Calculated properties

LiCd2InTe4 in I-42m
functional: r2SCAN+rVV10
bulk modulus K: 34 GPa

CdZrF$_6$ (cadmium hexafluorozirconate) in Fm$\bar{3}$m, No. 225
functional: r²SCAN
bulk modulus K: 75 GPa

Na3Au3Bi2 in R-3m
functional: r2SCAN+rVV10
bulk modulus K: 35 GPa

GdNi4B in P6/mmm
functional: r²SCAN
bulk modulus K: 171 GPa

rocksalt protactinium nitride
functional: r²SCAN
bulk modulus K: 234 GPa

Ca$_2$InSbO$_6$ in R3, No. 146
functional: r²SCAN
bulk modulus K: 148 GPa

Rh$_3$Ga in I4/mmm, No. 139
functional: r²SCAN
bulk modulus K: 241 GPa

Ba$_3$Ta$_4$O$_{12}$ in Im$\bar{3}$m, No. 229
functional: r²SCAN
bulk modulus K: 204 GPa

Mg$_2$Ni$_7$ in C2/m, No. 12
functional: r²SCAN
bulk modulus K: 148 GPa

LaCeN$_2$ in R$\bar{3}$m, No. 166
functional: r²SCAN
bulk modulus K: 120 GPa

Li$_2$MgSiSe$_4$ in I$\bar{4}$, No. 82
functional: r²SCAN
bulk modulus K: 37 GPa

Rb$_2$SiCl$_6$ in Fm$\bar{3}$m, No. 225
functional: r2SCAN+rVV10
bulk modulus K: 19 GPa

Nowotny–Juza LiMgAs
functional: r²SCAN
bulk modulus K: 51 GPa

NiMnF$_6$ in R$\bar{3}$, No. 148
functional: r2SCAN+U
bulk modulus K: 40 GPa

Ca$_3$In$_2$As$_4$ in Pnnm, No. 58
functional: r2SCAN+rVV10
bulk modulus K: 51 GPa

Mg$_3$SbN in Pm$\bar{3}$m, No. 221
functional: r²SCAN
bulk modulus K: 86 GPa

Ta$_4$NiGa in P4/mcc, No. 124
functional: r²SCAN
bulk modulus K: 214 GPa

Mn$_6$CoRu in C2/m, No. 12
functional: r²SCAN
bulk modulus K: 120 GPa

K$_2$NaAlO$_3$ in C2/m, No. 12
functional: r²SCAN
bulk modulus K: 52 GPa

o-MgB$_{12}$C$_2$
functional: r²SCAN
bulk modulus K: 234 GPa

ScCdIn$_2$ in P4/mmm, No. 123
functional: r2SCAN+rVV10
bulk modulus K: 74 GPa

V$_3$MoO$_6$ in R3, No. 146
functional: r²SCAN
bulk modulus K: 213 GPa

Cu$_2$Cr$_3$TiS$_8$ in R$\bar{3}$m, No. 166
functional: r²SCAN
bulk modulus K: 96 GPa

Na$_3$BN$_2$ in P2$_1$/c, No. 14
functional: r²SCAN
bulk modulus K: 51 GPa